Simulation summary

With DD-PBE0 on HSE06 geometries, we obtain for V_{Al} in alpha-Al2O3 (space group R-3c, no. 167) (charge +1, spin 1, about C1 symmetry, nucleus: Al with 6 O at 1.84 to 2.01 Å, 1.87 Å from the atom with the most spin, mean of 2 alike) (remark: the state is in doubt; the isotropic part lacks core polarization) an isotropic ²⁷Al hyperfine coupling a of -10.1 MHz and an axial ²⁷Al hyperfine coupling b (A∥ = a + 2b) of 0.68 MHz.